Simulation summary

With DFT-PBEsol, we obtain for Hf₆Sn₂C [Fm3̄m, no. 225] a shear modulus μ of 56 GPa and an E of 147 GPa. With r2SCAN+rVV10, we obtain for CsSe3S3 [P-1] a calculated Eg (direct) of 1.16 eV. Calculations on nickel dinitrate(110) surface [P2₁/c, no. 14] with r2SCAN+U yield an IP of 8.0 eV. With spin-polarised G0W0 from r2SCAN (with PBEsol+U's spin-orbit coupling added), we obtain for MnTiO₄ [P4̄2₁m, no. 113] (start: r²SCAN) a fundamental gap from one-shot GW on top of r2SCAN with SOC included of 2.12 eV, an exchange splitting of the conduction band edge from G0W0 on top of r2SCAN including spin-orbit coupling of 0.00 eV and an energy of the lowest unoccupied d level above the conduction band minimum (G0W0 on r2SCAN, with SOC) of 0.00 eV. Calculations on the point defect V_N⁰ in Be₉C₃N₂ [Immm, no. 71] with DFT-r2SCAN yield a change in total supercell magnetisation on introducing a vacancy of 1 Bohr magnetons. Calculations on Ba₂AgAs [Fm3̄m, no. 225] with r2SCAN+rVV10 yield a theoretical density of 6.00 g/cc and an E_coh of 3.54 eV atom⁻¹. Calculations on Sr₅NiPt₂Zn₂ [Cmcm, no. 63] with DFT-r2SCAN yield a theoretical density of 6.01 g/cc, an E_compound − E_competing phases of 56 meV per atom, an E_coh of 3.28 eV atom⁻¹ and a N(EF) of 0.46 per eV per atom. Calculations on NiIr₃ [I4/mmm, no. 139] with DFT-r2SCAN yield a theoretical density of 19.65 g/cc, an E_compound − E_competing phases of 18 meV per atom, an E_coh of 6.50 eV atom⁻¹ and a N(EF) of 1.00 per eV per atom. Calculations on zinc metaarsenite [Pnma, no. 62] with r2SCAN+rVV10 yield a heat of formation of -1.4 eV atom⁻¹. Calculations on cubic boron antimonide with DFT-HSE06 yield a calculated Eg (direct) of 3.54 eV. Calculations on Cs₂HfS₄ [Cmcm, no. 63] with DFT-HSE06 yield a calculated Eg (direct) of 2.53 eV. Calculations on CdAl₆B₁₀ [P6̄m2, no. 187] with DFT-r2SCAN yield a net magnetization of 0.0 μB/atom.